First-principles data

ScBiO2S [I4mm] | PW91 | average electron effective mass: 0.50 m0
Cu6ZnGe [P-6m2] | DFT-PBEsol | unit cell dimension a: 5.148 angstrom | c: 4.182 angstrom | crystallographic density D_x: 8.986 g/cc | average distance from each atom to its closest neighbor: 2.557 angstrom | d_min(Ge–first shell): 2.574 angstrom | maximum first-shell bond length around germanium: 2.575 angstrom
BSiW2 [P-6m2, no. 187] | revPBE | calculated electronic band gap: 0.00 eV
AlTi3 [P63/mmc, no. 194], -2.25% isotropic strain within the (0001) plane | DFT-PBEsol | unit cell dimension a: 5.555 angstrom | c: 4.658 angstrom | crystallographic density D_x: 4.551 g/cc | average distance from each atom to its closest neighbor: 2.738 angstrom | d_min(Ti–first shell): 2.725 angstrom | maximum first-shell bond length around titanium: 2.845 angstrom [measured: unstrained AlTi3 (P63/mmc): density 4.2 g/cm³; unstrained AlTi3 (α2, D0_19, P63/mmc): a = 5.782, c = 4.629 Å]
GeZrO4 [Cmmm] | DFT-PBEsol | S-wave velocity of the polycrystalline material: 4.348 km/s | Debye temperature Θ_D from the average sound velocity: 646.6 K
O2Si [C2, no. 5], +2% equibiaxial strain in (001), other strain components zero | PET-OMAD-S (machine-learned potential) | strain energy: 5.800 meV/atom | mean in-plane stress σ_∥ (positive = tensile): 2.696 GPa
trigonal Se [P3221], +1.6% uniaxial strain along [11-20], other dimensions held | optB88-vdW | calculated electronic band gap: 0.52 eV [measured: unstrained Se (grey (trigonal), P3121): band gap 1.8 eV]
AgCuO [Cmcm, no. 63], +3% isotropic strain within the (100) plane | GW (G0W0@PBE) | calculated electronic band gap: 1.52 eV